With GGA-PBE, we obtain for HfZrGe2O8 [I-4] (-0.5% uniaxial strain along [110]) (remark: doubtful) a directional harmonic mean hole mass ⟨1/m_h*⟩⁻¹ of 1.469 m_e.